Simulation summary

With HSE06, of the electrons alone, at long wavelengths, we obtain for K2SeO3 (P-3) an optical anisotropy Δn of 0.053 and a refraction index of 1.547.